Formula & Case & Theory & Remark & Result \\
\hline
Si-terminated hexagonal MoSi$_{2}$(10$\bar{1}$1) with one Mo atom 2.4 Å below the surface replaced by Al & - & rev-vdW-DF2 & this method missed its lab check on pure metals & substitution energy (Al taken from solid Al, Mo returned to solid Mo) 2.37 eV; segregation energy (from the like site 4.6 Å deep, negative if this site is favored) -0.51 eV \\
Ru in place of one Si atom 3.8 Å below the Co/Si-terminated CoSi2(110) surface & - & BEEF-vdW on rescaled rev-vdW-DF2 geometries & the same calculation in rev-vdW-DF2 missed its lab check on pure metals & substitution energy (Ru taken from solid Ru, Si returned to solid Si) 0.81 eV \\
substitutional copper on an tantalum site in a-Ta$_{50}$C$_{25}$N$_{25}$ & average over sites & r2SCAN & not checked against measurements; a learned potential made the glass & substitution energy (against bulk Cu and bulk Ta) 1.94 eV \\
Ta substituting for one Co atom at a depth of 4.1 Å in Al/Co-terminated CoAl(110) & - & BEEF-vdW on rescaled rev-vdW-DF2 geometries & the same calculation in rev-vdW-DF2 missed its lab check on pure metals; run without spin, though it may be magnetic & substitution energy (Ta taken from solid Ta, Co returned to ferromagnetic solid Co) 2.80 eV \\
Si-terminated IrSi(011) with one Si atom in the surface plane replaced by P & shortest axis b, longest axis c & RPBE on rescaled rev-vdW-DF2 geometries & the same calculation in rev-vdW-DF2 missed its lab check on pure metals & substitution energy (P taken from gaseous PH3 minus 3/2 H2, Si returned to solid Si) 0.03 eV; segregation energy (from the like site 4.5 Å deep, negative if this site is favored) -0.46 eV \\
O-substituted NbSi$_{2}$(10$\bar{1}$2) (Si-terminated, one Si → O, site depth 4.1 Å) & oxygen relaxes away from the ideal site & r2SCAN+rVV10 on rescaled rev-vdW-DF2 geometries & the same calculation in rev-vdW-DF2 missed its lab check on pure metals & substitution energy (O taken from gaseous H2O minus H2, Si returned to solid Si) 2.66 eV \\
S filling a single Rh vacancy 0.5 Å beneath the MnP-type RhSi(011) surface with Si termination & shortest axis b, longest axis c, sulfur relaxes out of the lattice site & RPBE on rescaled rev-vdW-DF2 geometries & the same calculation in rev-vdW-DF2 missed its lab check on pure metals; metastable, as the impurity lies lower away from the site & substitution energy (S taken from gaseous H2S minus H2, Rh returned to solid Rh) 1.45 eV; segregation energy (from the like site 3.3 Å deep, negative if this site is favored) -1.74 eV \\
B-doped stepped Ir(211) (one dopant atom on the Ir site 4.6 Å below the surface) & boron relaxes away from the ideal site & r2SCAN+rVV10 on rescaled rev-vdW-DF2 geometries & the same calculation in rev-vdW-DF2 missed its lab check on pure metals & substitution energy (B taken from gaseous BH3 minus 3/2 H2, Ir returned to solid Ir) 0.63 eV \\
Hf-substituted Al$_{3}$Ta(110) (Al-terminated, one Al → Hf, site depth 4.0 Å) & - & rev-vdW-DF2 & this method missed its lab check on pure metals & substitution energy (Hf taken from solid Hf, Al returned to solid Al) 0.63 eV \\
substitutional O at the Al site 4.2 Å below the Al/Ru-terminated RuAl(110) surface & oxygen relaxes away from the ideal site & RPBE on rescaled rev-vdW-DF2 geometries & the same calculation in rev-vdW-DF2 missed its lab check on pure metals & substitution energy (O taken from gaseous H2O minus H2, Al returned to solid Al) 4.97 eV \\
Cu(111) slab with a single Ga-for-Cu substitution at 4.1 Å depth & - & r2SCAN+rVV10 on rescaled rev-vdW-DF2 geometries & the same calculation in rev-vdW-DF2 missed its lab check on pure metals & substitution energy (Ga taken from gaseous GaH3 minus 3/2 H2, Cu returned to solid Cu) -1.96 eV \\
substitutional Sb at the Cu site 3.5 Å below the Al-terminated θ-CuAl$_{2}$(001) surface & - & BEEF-vdW on rescaled rev-vdW-DF2 geometries & the same calculation in rev-vdW-DF2 missed its lab check on pure metals & substitution energy (Sb taken from gaseous SbH3 minus 3/2 H2, Cu returned to solid Cu) 0.91 eV \\
substitutional Zn at the Al site 4.4 Å below the Al/Ir-terminated IrAl(110) surface & - & RPBE on rescaled rev-vdW-DF2 geometries & the same calculation in rev-vdW-DF2 missed its lab check on pure metals & substitution energy (Zn taken from solid Zn, Al returned to solid Al) 1.36 eV \\
C substituting for one Si atom at a depth of 4.4 Å in Co/Si-terminated CoSi(100) & - & rev-vdW-DF2 & this method missed its lab check on pure metals; the clean slab may be magnetic & substitution energy (C taken from gaseous CH4 minus 2 H2, Si returned to solid Si) 4.70 eV \\
Al in place of one Ti atom 1.3 Å below the Al-terminated γ-TiAl(110) surface & indices of the four-atom cell & rev-vdW-DF2 & this method missed its lab check on pure metals & substitution energy (Al taken from solid Al, Ti returned to solid Ti) -0.09 eV; segregation energy (from the like site 4.2 Å deep, negative if this site is favored) -0.19 eV \\
Si in place of one Ni atom in the top plane of the ferromagnetic Ni(111) surface & - & r2SCAN+rVV10 on rescaled rev-vdW-DF2 geometries & the same calculation in rev-vdW-DF2 missed its lab check on pure metals & substitution energy (Si taken from solid Si, Ni returned to ferromagnetic solid Ni) -1.79 eV; segregation energy (from the like site 4.0 Å deep, negative if this site is favored) -0.26 eV \\
Si-terminated TaSi$_{2}$(10$\bar{1}$2) with one Si atom in the surface plane replaced by Sn & - & BEEF-vdW on rescaled rev-vdW-DF2 geometries & the same calculation in rev-vdW-DF2 missed its lab check on pure metals & substitution energy (Sn taken from solid α-Sn, Si returned to solid Si) -0.07 eV; segregation energy (from the like site 4.2 Å deep, negative if this site is favored) -1.94 eV \\
substitutional molybdenum on an tantalum site in a-Ta$_{50}$Si$_{20}$N$_{30}$ & average over sites & r2SCAN & not checked against measurements; a learned potential made the glass & substitution energy (against bulk Mo and bulk Ta) 0.67 eV \\
substitutional molybdenum on an iridium site in a-Ir$_{45}$Ta$_{55}$ & average over sites & r2SCAN & not checked against measurements; a learned potential made the glass; only 2 sites gave a value & substitution energy (against bulk Mo and bulk Ir) 1.26 eV \\
substitutional B at the Al site 4.3 Å below the Al/Rh-terminated RhAl(110) surface & - & r2SCAN+rVV10 on rescaled rev-vdW-DF2 geometries & the same calculation in rev-vdW-DF2 missed its lab check on pure metals & substitution energy (B taken from gaseous BH3 minus 3/2 H2, Al returned to solid Al) 2.03 eV \\
single F-for-Si substitution 0.5 Å deep in the Si/Ti-terminated C54-TiSi$_{2}$(131) slab & a < b < c setting & RPBE on rescaled rev-vdW-DF2 geometries & the same calculation in rev-vdW-DF2 missed its lab check on pure metals; metastable, as the impurity lies over 1 eV lower away from the site & substitution energy (F taken from gaseous HF minus ½ H2, Si returned to solid Si) 0.94 eV; segregation energy (from the like site 4.6 Å deep, negative if this site is favored) -1.30 eV \\
Sb in place of one Sc atom 0.2 Å below the Al/Sc-terminated Al3Sc(111) surface & Sb relaxes off the site & BEEF-vdW on rescaled rev-vdW-DF2 geometries & the same calculation in rev-vdW-DF2 missed its lab check on pure metals & substitution energy (Sb taken from gaseous SbH3 minus 3/2 H2, Sc returned to solid Sc) 0.14 eV; segregation energy (from the like site 4.9 Å deep, negative if this site is favored) -2.33 eV \\
Cu-substituted ScSi(010) (Sc-terminated, one Sc → Cu, site depth 4.8 Å) & axes c < a < b, Cu relaxes off the site & RPBE on rescaled rev-vdW-DF2 geometries & the same calculation in rev-vdW-DF2 missed its lab check on pure metals; run without spin, though it may be magnetic & substitution energy (Cu taken from solid Cu, Sc returned to solid Sc) 2.48 eV \\
W substituting for one Si atom at a depth of 2.5 Å in Ni/Si-terminated NiSi(111) & shortest axis b, longest axis c & rev-vdW-DF2 & this method missed its lab check on pure metals; a whole plane shifted sideways, so it may depend on the slab's size & substitution energy (W taken from solid W, Si returned to solid Si) 2.56 eV; segregation energy (from the like site 4.9 Å deep, negative if this site is favored) -0.42 eV \\
Ru/Si-terminated RuSi(110) (CsCl structure) with one Si atom at a depth of 4.2 Å replaced by Mo & - & r2SCAN+rVV10 on rescaled rev-vdW-DF2 geometries & the same calculation in rev-vdW-DF2 missed its lab check on pure metals & substitution energy (Mo taken from solid Mo, Si returned to solid Si) 2.30 eV \\
C substituted for one Ta atom 0.9 Å beneath the N-terminated (10$\bar{1}$1) surface of ε-TaN & carbon relaxes away from the ideal site & rev-vdW-DF2 & this method missed its lab check on pure metals; a host atom moved far off its site & substitution energy (C taken from gaseous CH4 minus 2 H2, Ta returned to solid Ta) 4.25 eV; segregation energy (from the like site 3.3 Å deep, negative if this site is favored) -2.35 eV \\
substitutional silicon on an tantalum site in a-Ta$_{75}$Si$_{25}$ & average over sites & PBEsol on r2SCAN geometries & not checked against measurements; a learned potential made the glass & substitution energy (against bulk Si and bulk Ta) -0.27 eV \\
one O dopant at a first-layer Nb lattice site of the Nb(110) slab & oxygen relaxes away from the ideal site & r2SCAN+rVV10 on rescaled rev-vdW-DF2 geometries & the same calculation in rev-vdW-DF2 missed its lab check on pure metals; metastable, as the impurity lies lower away from the site & substitution energy (O taken from gaseous H2O minus H2, Nb returned to solid Nb) -1.28 eV; segregation energy (from the like site 4.6 Å deep, negative if this site is favored) -1.39 eV \\
As in place of one Ru atom 2.1 Å below the Ru(0001) surface & - & rev-vdW-DF2 & this method missed its lab check on pure metals & substitution energy (As taken from gaseous AsH3 minus 3/2 H2, Ru returned to solid Ru) -0.04 eV; segregation energy (from the like site 4.2 Å deep, negative if this site is favored) -0.08 eV \\
one platinum atom substituting for silicon in the uppermost plane of the silicon-terminated (112) face of tetragonal WSi$_{2}$ & - & BEEF-vdW on rescaled rev-vdW-DF2 geometries & the same calculation in rev-vdW-DF2 missed its lab check on pure metals; metastable, as the impurity lies lower away from the site & substitution energy (Pt taken from solid Pt, Si returned to solid Si) 0.17 eV; segregation energy (from the like site 4.4 Å deep, negative if this site is favored) -1.83 eV \\
Rh(111) slab with a single Ru-for-Rh substitution at 4.3 Å depth & - & BEEF-vdW on rescaled rev-vdW-DF2 geometries & the same calculation in rev-vdW-DF2 missed its lab check on pure metals & substitution energy (Ru taken from solid Ru, Rh returned to solid Rh) 0.03 eV \\
F in place of one Si atom in the top plane of the Si-terminated NiSi2(111) surface & F relaxes off the site & rev-vdW-DF2 & this method missed its lab check on pure metals & substitution energy (F taken from gaseous HF minus ½ H2, Si returned to solid Si) 0.92 eV; segregation energy (from the like site 4.6 Å deep, negative if this site is favored) -0.75 eV \\